{"compound": "Zr5Sn2Te2S10", "space_group": "No. 6", "system": "without spin polarization", "method": "r2SCAN+rVV10", "mean atomic volume [Å3/atom]": 25.4}
{"compound": "Ca2ScRuO6", "space_group": "No. 1", "method": "DFT-r2SCAN", "mean atomic volume [Å3/atom]": 11.9}